Calculated properties

crystal  space group  case  method  remark  result
Al2NP  R3m  +1.2% biaxial strain in the (0001) plane  PET-OMat-S+D3(BJ) (machine-learned potential)  without LO-TO splitting  maximum zone-center phonon frequency (no LO-TO splitting) 644 cm-1
TiKOSe  Pmm2  +1.5% biaxial strain in the (100) plane  SCAN  -  maximum local spin moment 0.891 μB